Calculated properties

Mg2RuPt9 (P4/mmm), Ag substituting for Pt (site 3 of 4), 1 in 18 by OFR2 → density of states within about 0.4 eV of the Fermi level 0.937 states/eV per atom
Pt-Au compound Pt8Au (I4/mmm) by r²SCAN+SOC → density of states within about 0.4 eV of the Fermi level 1.272 states/eV per atom
TaHfS2Se2 (P3m1), neutral Se on the S site (next to 3 Ta), supercell size: 24 atoms by rVV10 → density of states within about 0.4 eV of the Fermi level 0.366 states/eV per atom
CaLaBi6 (P4/mmm) by HSE06 → density of states within about 0.4 eV of the Fermi level 0.487 states/eV per atom